Simulation summary

## m-HfO₂, gold interstitial defect, charge +1, atom: Hf with 7 O at 2.06 to 2.25 Å and 1 Au at 2.65 Å, 2.7 Å from the defect
HSE06 ΔSCF on r2SCAN geometries results
remark: such values missed their lab check, which had only other elements; the frozen core may make Hf's shifts 10 to 20% too large
ΔEB(Hf 4f) relative to the perfect crystal: 0.29 eV

## amorphous HfO2 on amorphous SiO2, Hf atom (bonded to 5 O at 1.94 to 2.24 Å and 1 Si at 2.86 Å; 2.0 Å from the defect's centre; 1.2 Å into the amorphous HfO2 from the interface) at an O vacancy (charge 0; 0.3 Å into the amorphous HfO2 from the interface) in a stack
PBEsol ΔSCF on HSE06 geometries results
remark: atoms' shifts narrowly missed their lab check; one small model of the interface; the frozen core made Hf's shifts 21% too large in test molecules
Hf 4f CLS vs. mean BE inside defect-free a-HfO₂: -0.30 eV
initial-state component of the Hf 4f binding-energy shift, referenced to the average peak position inside the pristine a-HfO₂: -0.30 eV
Hf 4f final-state shift, referenced to the mean peak position in the interior of the pristine amorphous HfO₂: 0.00 eV

## HfO₂/Si(001) stack, Hf atom (bonded to 7 O at 1.96 to 2.67 Å; 6.9 Å into the amorphous HfO2 from the interface) in a stack
r2SCAN ΔSCF on HSE06 geometries results
remark: atoms' shifts narrowly missed their lab check; one small model of the interface; the frozen core made Hf's shifts 21% too large in test molecules
Hf 4f core-electron binding energy shift (ΔCEBE), with the a-HfO₂ interior average set to zero: -0.31 eV

## HfSiO4 on Si(001), Hf atom (bonded to 6 O at 1.97 to 2.68 Å; 3.1 Å into the amorphous HfSiO4 from the interface) in a stack
r2SCAN ΔSCF on HSE06 geometries results
remark: atoms' shifts narrowly missed their lab check; one small model of the interface; the frozen core made Hf's shifts 21% too large in test molecules
Hf 4f core-electron binding energy shift (ΔCEBE), with the a-HfSiO₄ interior average set to zero: -0.53 eV

## amorphous HfO₂ on an amorphous Al₂O₃ substrate, Hf atom (bonded to 6 O at 2.01 to 2.40 Å; 2.3 Å from the defect's centre; 4.8 Å into the amorphous HfO2 from the interface) at an O vacancy (charge +2; 3.1 Å into the amorphous HfO2 from the interface) in a stack
HSE06 ΔSCF results
remark: atoms' shifts narrowly missed their lab check; one small model of the interface; the frozen core made Hf's shifts 21% too large in test molecules
Hf 4f core-level shift relative to the same atom in the defect-free structure: 0.66 eV

## orthorhombic Hf0.5Zr0.5O2(100) on amorphous SiO2, Hf atom (bonded to 6 O at 2.11 to 2.34 Å; 2.0 Å from the defect's centre; 4.0 Å into the orthorhombic Hf0.5Zr0.5O2 from the interface) at an O vacancy (charge 0; 3.0 Å into the orthorhombic Hf0.5Zr0.5O2 from the interface) in a stack
r2SCAN ΔSCF on HSE06 geometries results
remark: atoms' shifts narrowly missed their lab check; one small model of the interface; the alloy is an ordered stand-in; the frozen core made Hf's shifts 21% too large in test molecules
Hf 4f core-level shift relative to the same atom in the defect-free structure: -0.54 eV

## monoclinic HfO2(010) between Pt(111) electrodes, Hf atom (bonded to 6 O at 2.04 to 2.36 Å and 1 Pt at 2.73 Å; 2.5 Å into the monoclinic HfO2(010) from the electrode's outer plane) in a stack
PBEsol ΔSCF on r2SCAN geometries results
remark: atoms' shifts narrowly missed their lab check; one small model of the interface; the shift's zero is unsure by a few tenths of an eV; the frozen core made Hf's shifts 21% too large in test molecules
Hf 4f binding energy shift relative to the average in monoclinic HfO₂(010) at 3 to 5.5 Å from the metal: -0.30 eV
initial-state contribution to the Hf 4f core-level shift relative to the mean line position 3 to 5.5 Å from the metal in monoclinic HfO₂(010): 0.22 eV
final-state contribution to the Hf 4f core-level shift relative to the mean line 3 to 5.5 Å from the metal in monoclinic HfO₂(010): -0.52 eV

## amorphous HfO2 between Ru(0001) electrodes, Hf atom (bonded to 7 O at 2.01 to 2.30 Å; 5.2 Å into the amorphous HfO2 from the electrode's outer plane) in a stack
PBEsol ΔSCF on r2SCAN geometries results
remark: atoms' shifts narrowly missed their lab check; one small model of the interface; the stack has a lower, rebuilt form; the shift's zero is unsure by a few tenths of an eV; the frozen core made Hf's shifts 21% too large in test molecules
ΔBE(Hf 4f) vs. the mean in amorphous HfO₂ at 3–5.5 Å from the metal: -0.39 eV
Hf 4f binding energy shift due to initial-state effects, relative to the mean over Hf atoms in the amorphous HfO₂ lying 3 to 5.5 Å from the metal: -0.46 eV
Hf 4f final-state shift vs. the mean BE in a-HfO₂ at 3–5.5 Å from the metal: 0.07 eV

## HfZrO4 in Pc, interstitial O next to interstitial O, polar orthorhombic phase, Hf and Zr in alternate (001) planes, charge 0, on the O site with 2 Zr at 2.04 to 2.16 Å and 1 Hf at 2.13 Å, atom: Hf with 8 O at 2.04 to 2.66 Å, 2.7 Å from the defect
r2SCAN ΔSCF results
remark: such values missed their lab check, which had only other elements; the frozen core may make Hf's shifts 10 to 20% too large
ΔEB(Hf 4f) relative to the perfect crystal: 0.04 eV
initial-state Hf 4f binding-energy shift with respect to the pristine crystal: 0.07 eV
core-hole screening component of the hafnium 4f XPS chemical shift vs. the defect-free crystal: -0.03 eV

## amorphous HfO₂ film with TiN(001) top and bottom electrodes and 5.2 × 10¹⁴ cm⁻² of extra oxygen, Hf atom (bonded to 6 O at 1.96 to 2.54 Å; 2.6 Å from the defect's centre; 5.5 Å into the amorphous HfO2 from the electrode's outer plane) at an O vacancy (4.2 Å into the amorphous HfO2 from the electrode's outer plane) in a stack
r2SCAN ΔSCF results
remark: atoms' shifts narrowly missed their lab check; one small model of the interface; the stack has a lower, rebuilt form; includes a wider rearrangement of the stack; atoms move off their sites; the defect has rebonded away from its first site; the frozen core made Hf's shifts 21% too large in test molecules
Hf 4f core-level shift relative to the same atom in the defect-free structure: 0.31 eV

## HfO2 on Ga-terminated GaAs(001), Hf atom (bonded to 7 O at 2.02 to 2.47 Å; 6.1 Å into the amorphous HfO2 from the interface) in a stack
PBEsol ΔSCF on HSE06 geometries results
remark: atoms' shifts narrowly missed their lab check; one small model of the interface; the frozen core made Hf's shifts 21% too large in test molecules
Hf 4f core-electron binding energy shift (ΔCEBE), with the a-HfO₂ interior average set to zero: 0.25 eV
initial-state (IS) term of the Hf 4f core-level shift (CLS) with the mean line inside the amorphous HfO₂ taken as zero: 0.29 eV
final-state term of ΔEB(Hf 4f) relative to the mean line inside the a-HfO₂: -0.04 eV

## a-HfO₂ on monolayer WSe₂, Hf atom (bonded to 1 F at 1.91 Å and 7 O at 2.06 to 2.66 Å; bonded to the added F; 2.7 Å into the amorphous HfO2 from the interface) at an O dangling bond (backed by one Hf) with F in place of the O (charge 0; 1.3 Å into the amorphous HfO2 from the interface) in a stack
r2SCAN ΔSCF on HSE06+D3(BJ) geometries results
remark: atoms' shifts narrowly missed their lab check; one small model of the interface; the frozen core made Hf's shifts 21% too large in test molecules
Hf 4f core-level shift relative to the same atom in the defect-free structure: 0.33 eV

## amorphous HfO2 on monolayer WS2, Hf atom (bonded to 7 O at 2.09 to 2.32 Å; 5.5 Å into the amorphous HfO2 from the interface) in a stack
PBEsol ΔSCF on HSE06+D3(BJ) geometries results
remark: atoms' shifts narrowly missed their lab check; one small model of the interface; the frozen core made Hf's shifts 21% too large in test molecules
Hf 4f core-electron binding energy shift (ΔCEBE), with the a-HfO₂ interior average set to zero: 0.31 eV
initial-state (IS) term of the Hf 4f core-level shift (CLS) with the mean line inside the amorphous HfO₂ taken as zero: 0.34 eV
final-state term of ΔEB(Hf 4f) relative to the mean line inside the a-HfO₂: -0.03 eV

## metal-insulator-metal stack (monoclinic HfO₂(010), Mo(110) electrodes, O excess of 5.6 atoms/nm²), Hf atom (bonded to 6 O at 2.02 to 2.19 Å and 1 Mo at 3.65 Å; 2.0 Å from the defect's centre; 3.1 Å into the monoclinic HfO2(010) from the electrode's outer plane) at an O vacancy (1.9 Å into the monoclinic HfO2(010) from the electrode's outer plane) in a stack
PBEsol ΔSCF on r2SCAN geometries results
remark: atoms' shifts narrowly missed their lab check; one small model of the interface; a final state screened by an electron from the metal, up to 1 eV under the poorly screened one; the frozen core made Hf's shifts 21% too large in test molecules
Hf 4f core-level shift relative to the same atom in the defect-free structure: -0.05 eV
initial-state contribution to the Hf 4f core-level shift relative to the same atom without the defect: 0.27 eV
final-state contribution to the Hf 4f core-level shift relative to the same atom without the defect: -0.32 eV

## alpha-quartz SiO₂, hafnium incorporated on the silicon sublattice neighboring boron incorporated on the silicon sublattice, charge -1, atom: Hf with 4 O at 1.89 to 1.95 Å, part of the defect
r2SCAN ΔSCF results
remark: such values missed their lab check, which had only other elements; the frozen core may make Hf's shifts 10 to 20% too large
Hf 4f BE shift referenced to the hafnium-on-silicon defect with charge 0: -1.17 eV
initial-state component of the Hf 4f XPS chemical shift, referenced to hafnium substituting for silicon in the 0 charge state: -1.13 eV
core-hole screening contribution to the Hf 4f binding-energy shift with respect to substitutional Hf_Si with charge 0: -0.04 eV

## amorphous HfO₂ on an amorphous In₃GaZn₂O₈ substrate, Hf atom (bonded to 5 O at 1.93 to 2.11 Å; 4.5 Å from the defect's centre; 1.5 Å into the amorphous HfO2 from the interface) at an O vacancy with added H (charge +1; 0.4 Å into the amorphous HfO2 from the interface) in a stack
PBEsol ΔSCF on HSE06 geometries results
remark: atoms' shifts narrowly missed their lab check; one small model of the interface; atoms move off their sites; the passivant doesn't stay bonded at the defect; the frozen core made Hf's shifts 21% too large in test molecules
Hf 4f core-level shift relative to the same atom in the defect-free structure: 0.27 eV
initial-state contribution to the Hf 4f core-level shift relative to the same atom without the defect: 0.40 eV
final-state contribution to the Hf 4f core-level shift relative to the same atom without the defect: -0.13 eV

## amorphous HfO₂ on an amorphous In₂O₃ substrate, Hf atom (bonded to 6 O at 2.04 to 2.33 Å; 1.9 Å from the defect's centre; 0.4 Å into the amorphous HfO2 from the interface) at an O vacancy with added 2 H (charge +4; 0.3 Å into the amorphous In2O3 from the interface) in a stack
r2SCAN ΔSCF on HSE06 geometries results
remark: atoms' shifts narrowly missed their lab check; one small model of the interface; includes a wider rearrangement of the stack; atoms move off their sites; the passivant doesn't stay bonded at the defect; the frozen core made Hf's shifts 21% too large in test molecules
Hf 4f core-level shift relative to the same atom in the defect-free structure: 0.50 eV

## amorphous HfO₂ on an amorphous InGaZn₄O₇ substrate, Hf atom (bonded to 5 O at 2.00 to 2.29 Å and 1 F at 2.12 Å; bonded to the added F; 0.4 Å into the amorphous HfO2 from the interface) at an O vacancy with added F (charge +1; 0.3 Å into the amorphous InGaZn4O7 from the interface) in a stack
PBEsol ΔSCF on HSE06 geometries results
remark: atoms' shifts narrowly missed their lab check; one small model of the interface; the frozen core made Hf's shifts 21% too large in test molecules
Hf 4f core-level shift relative to the same atom in the defect-free structure: 0.44 eV
initial-state contribution to the Hf 4f core-level shift relative to the same atom without the defect: 0.39 eV
final-state contribution to the Hf 4f core-level shift relative to the same atom without the defect: 0.05 eV